{"compound": "rearranged amorphous SiO2 with OH", "system": "recoil ejection of Si from the surface, kick along the outward normal to the Si atom and not to its ligands, which has 4 Si-O bonds to the surface or its ligands and lies 2.57 Å below the highest atom, 1.45 nm² cell at 0 K, one trajectory after a recoil of 29.8 eV, the departing fragment being the kicked atoms with any ligands that hung on them, less any that have broken away", "method": "r2SCAN molecular dynamics", "remark": "a learned potential made the glass", "greatest force pulling the departing fragment back [eV/Å]": 6.60, "rise of the departing fragment at the greatest force [Å]": 0.34}
{"compound": "ZrN(100) surface carrying 2.4 adsorbed chlorine atoms per nm², with no adsorbates beforehand", "system": "reaction HCl(g) → Cl(surface) + 1/2 H2(g), 0.84 nm² surface cell", "method": "RPBE//r2SCAN+rVV10", "remark": "not checked against measurements", "mean reaction energy (from zero up to this coverage) [eV]": -1.92}